{"compound": "LiAsTe2", "space_group": "Cc", "method": "r²SCAN+rVV10", "calculated minimum direct band gap [eV]": 0.56, "calculated band gap including spin-orbit coupling [eV]": 0.19}
{"compound": "Fr2AgBr5", "space_group": "I4mm", "method": "HSE06 hybrid DFT", "calculated minimum direct band gap [eV]": 1.11, "calculated band gap including spin-orbit coupling [eV]": 0.81, "calculated minimum direct band gap with spin-orbit coupling [eV]": 0.98}